Computed values

Bi4SeS5 (C2/m), interstitial Ag by r2SCAN+rVV10, against HSE06's band edges → defect's deepest level, from the nearer band edge 0.28 eV
MgCd4Se5 (I-4), interstitial H by r2SCAN+rVV10, against HSE06's band edges → defect's deepest level, from the nearer band edge 0.30 eV, defect's donor level, below the conduction-band bottom 0.30 eV, defect's acceptor level, above the valence-band top 1.64 eV, formation energy of interstitial H⁺ at the valence-band top 0.51 eV
silicon(IV) selenide (SiSe₂) (Ibam), arsenic incorporated on the selenium sublattice by r2SCAN+rVV10, against HSE06's band edges → defect's deepest level, from the nearer band edge 1.09 eV, defect's donor level, below the conduction-band bottom 2.26 eV, dopant acceptor level above the valence-band top 1.53 eV
Al₂As₄Sr₃ (C2/c), hydrogen interstitial by r2SCAN+rVV10, against HSE06's band edges → defect's deepest level, from the nearer band edge 0.46 eV, defect's donor level, below the conduction-band bottom 1.32 eV, defect's acceptor level, above the valence-band top 0.46 eV, formation energy of interstitial H⁺ at the valence-band top 0.83 eV
ordered Mg₀.₈Zn₀.₂Se (R3m), phosphorus incorporated on the selenium sublattice by r2SCAN+rVV10, against HSE06's band edges → defect's deepest level, from the nearer band edge 1.18 eV, defect's donor level, below the conduction-band bottom 2.45 eV, height of P's acceptor level above the valence-band top 1.18 eV
galena (PbS) (Fm-3m), interstitial Co by r2SCAN+rVV10, against HSE06's band edges → defect's deepest level, from the nearer band edge 0.39 eV
dinitrogen monoxide (N₂O) (Pnma), hydrogen interstitial by r2SCAN+rVV10, against HSE06's band edges (remark: relaxed again to a volume 9% smaller than its try's) → defect's deepest level, from the nearer band edge 2.09 eV, defect's donor level, below the conduction-band bottom 5.58 eV, defect's acceptor level, above the valence-band top 5.80 eV, formation energy of interstitial H⁺ at the valence-band top -0.59 eV
AlIn₂N₃ (Cmc2₁), nitrogen vacancy defect by r2SCAN, against HSE06's band edges → defect's deepest level, from the nearer band edge 0.47 eV